Simulation summary

We ran r²SCAN on L12 Fe₃Ni (Pm-3m, No. 221) and found that its magnetization M is 2.28 μB/atom.